First-principles data

| crystal | symmetry | case | method | remark | smallest-magnitude principal value of the ¹⁹F hyperfine tensor [MHz] | ¹⁹F hyperfine A-tensor eigenvalue with the second-largest absolute value [MHz] | largest-magnitude principal value of the ¹⁹F hyperfine tensor [MHz] | core-electron contribution A_1c to the ¹⁹F Fermi contact term [MHz] |
|---|---|---|---|---|---|---|---|---|
| monoclinic HfO2 | P21/c, #14 | F_{O}–F_{i} complex, charge +1, spin 1/2, on the O site with 3 Hf at a mean 2.08 Å, about C1 symmetry, nucleus: F with 1 O at 2.13 Å, 3 Hf at 2.22 to 2.47 Å and 1 F at 2.29 Å, part of the defect, 2.13 Å from the atom with the most spin | HSE06 | a lower, rearranged state exists; in a test radical the isotropic part was over 25% off the all-electron value | 164 | 168 | 616 | -102 |
| alpha-quartz SiO2 | P3221, #154 | point defect F_{i}, charge 0, spin 1/2, about C1 symmetry, nucleus: F with 1 Si at 1.62 Å, part of the defect, 3.64 Å from the atom with the most spin | HSE06 | in a test radical the isotropic part was over 25% off the all-electron value | -6.77 | -9.78 | 14.5 | -5.06 |